{"compound": "NiGa", "space_group": "P2_13", "system": "(201) surface plane, spin polarization neglected", "method": "DFT-PBEsol", "surface energy σ [J/m2]": 1.69}
{"compound": "Ta4Nb2O15", "space_group": "C2/m", "method": "DFT-r2SCAN", "net magnetic moment μ [μB/atom]": 0.00}